Al(dmap) adsorbed on Al-terminated Ni2Al3(10-11), dmap: 1-dimethylamino-2-propoxide
functional: r²SCAN+rVV10//rev-vdW-DF2
remark: the same calculation in rev-vdW-DF2 missed its lab check
formation energy relative to Al(s), CH4(g), H2O(g), NH3(g) and H2(g): 2.71 eV

Ga vacancy near the HfO2/GaAs(110) interface, 3.3 Å into the GaAs from interface 2, the lower (110) face of GaAs against HfO2, at a site bonded to 4 As, Fermi level at the VBM of GaAs, against α-Ga
functional: HSE06
remark: one site in one model; a broken-symmetry spin state; a hybrid's energy for a metal is a doubtful reference; not checked against measurements
E_f (q = -1): 3.82 eV